formula	space group	case	theory	remark	result
Rb2YScTe4	P2/m	Rb on Y's site	r2SCAN+rVV10 with HSE06 band edges	further charges may be stable	(-1/-2) level relative to the valence band maximum 0.32 eV; (-1/-2) level's depth below the conduction band minimum 1.44 eV
Ba3Sr3Sb2N2	P63/mmc	barium vacancy	HSE06 hybrid DFT	-	(+1/-2) level relative to the valence band maximum 0.37 eV; (+1/-2) level's depth below the conduction band minimum 0.97 eV